DFT results

the reaction C2H4* → CH2CH* + H* on Mo(111) / rev-vdW-DF2 (remark: this method missed its lab check) / forward activation barrier from the adsorbed reactant 0.69 eV / E_a,app (from the gas-phase reactant) -0.87 eV
the reaction CH3NC(CH2)NCH2* → CH3NC(CH2)NCH* + H* on Ru(10-11) / RPBE//rev-vdW-DF2 / forward activation barrier from the adsorbed reactant 0.55 eV